DFT results

- europium chromium oxide (EuCr2O4) (P2/c): r²SCAN+U largest atomic magnetic moment 6.62 μ_B, magnetic polarization J 0.94 T, energy advantage of parallel spin alignment over the best alternative arrangement -30 meV per magnetic atom